First-principles data

Q: What does r2SCAN give for rock-salt NbC (space group Fm-3m)?
A: The Nb d-band centre (occupied states only) is -4.68 eV.